Calculated properties

- NiIr4 (space group I4/m): r2SCAN Bader volume averaged over Ni sites 9.5 Å3, Bader volume averaged over Ir sites 14.6 Å3
- NbPd6Ag (space group P4/mmm): r2SCAN Bader volume averaged over Nb sites 12.4 Å3, Bader volume averaged over Pd sites 15.9 Å3, Bader volume averaged over Ag sites 15.5 Å3